{"formula": "Ni2 Pd1 Te6", "sg": "P-31m", "xc": "r2SCAN+rVV10", "avg. Im ε_inter for λ from 800 to 2500 nm": 49}
{"formula": "TaRh5Zn4", "sg": "P4/mmm", "xc": "r²SCAN", "reflectivity (450 nm) [%]": 49, "reflectivity (550 nm) [%]": 51, "reflectivity (633 nm) [%]": 52, "reflectivity (650 nm) [%]": 53}
{"formula": "Ba1 Pt1 S6", "sg": "P-1", "xc": "r2SCAN+rVV10", "rate of change of the band gap with pressure [meV/GPa]": -23.9, "calculated V(dE_g/dV) [eV]": 0.50, "calculated V(∂Eg^dir/∂V) [eV]": -0.49, "K [GPa]": 21.1}
{"formula": "Li2 Mg3 O6 Ti1", "sg": "C2/m", "xc": "r²SCAN", "ΔE(VB1–VB2) [eV]": 0.00}
{"formula": "C14H24Cu2O18", "sg": "P-1", "xc": "r2SCAN+rVV10", "calculated bandgap energy [eV]": 1.8}
{"formula": "C32H28Cl4CuN6O2", "sg": "P-1", "xc": "HSE", "calculated bandgap energy [eV]": 3.3}
{"formula": "Bi1 F7 Kr1", "sg": "P21/c", "xc": "r2SCAN + SOC", "valence-band spin splitting [meV]": 0.00, "α (VB spin splitting) [eV Å]": 0.00, "conduction-band spin splitting [meV]": 0.00, "CB spin-splitting coefficient α [eV Å]": 0.00}
{"formula": "C6H16Cl2N2Pd", "sg": "Cc", "xc": "r2SCAN+rVV10", "average QTAIM charge of N [e]": -1.01, "average QTAIM charge of H [e]": 0.06, "average QTAIM charge of Pd [e]": 0.67, "average QTAIM charge of C [e]": 0.26, "average QTAIM charge of Cl [e]": -0.60}